Compound; Space group; Method; Result
Ca2MgFeSi4O12; C2, no. 5; r2SCAN+U; "field gradient Vzz (Mg) 0.44 ×10²¹ V/m²; field gradient's asymmetry (Mg) 0.25; quadrupole coupling size (Mg) 2.13 MHz; highest NQR line (Mg) 0.632 MHz; field gradient Vzz (Fe) 20.0 ×10²¹ V/m²; field gradient's asymmetry (Fe) 0.14"
C5H9ClN6O2; P21; r2SCAN+rVV10; "electron mass (at 18° from [10−1]) 2.4 m_e; electron mass (along [101]) 14 m_e; electron mass (along b) 20 m_e"
LaZn3As3; Ama2; HSE06; theoretical band gap 0.69 eV
Ta5VMo6; Immm; r2SCAN; "interband ε2 (3 eV) 19; interband ε2 (5 eV) 19"
Sc3Fe2Si4 (scandium iron silicide); C2/m, no. 12; r2SCAN; "log moment slope with log volume 2.77; hydrostatic bulk modulus 110 GPa"
Mn6OF11; Cm, no. 8; r2SCAN+U; "electron mass (at 4° from [10−1]) 1.4 m_e; electron mass (at 9° from [101]) 4.0 m_e; electron mass (along b) 4.9 m_e"
La3AlGe3 (lanthanum aluminum germanide); Imm2, no. 44; r2SCAN; "electrons per atom (filled shells, Ge 4s) 1.3; band centre from the Fermi level (filled shells, Ge 4s) -8.79 eV; electrons per atom (filled shells, Ge 4p) 2.8; band centre from the Fermi level (filled shells, Ge 4p) -2.75 eV"
CrFe4Rh intermetallic; F-43m, no. 216; r2SCAN; volume 12.7 Å³/atom